Calculated properties

## monoclinic-phase HfO2 (-111), bare prior to replacing O with 2 Cl (0.8 per square nanometre), recoil ejection of Hf from the surface, kick along the outward normal to Hf, 5 Hf-O and 2 Hf-Cl bonds to the surface, 1.77 Å below the highest atom, 1.31 nm² cell at 0 K, one trajectory at 25.53 eV recoil
r2SCAN molecular dynamics results
angle of its flight from the normal (as the HfCl2O comes clear): 19 degrees
kinetic energy of its lateral motion (as the HfCl2O comes clear): 0.57 eV
kinetic energy of its rotation and vibration (as the HfCl2O comes clear): 2.26 eV
kinetic energy of the slab (as the HfCl2O comes clear): 3.69 eV
largest displacement in the slab (as the HfCl2O comes clear): 0.80 Å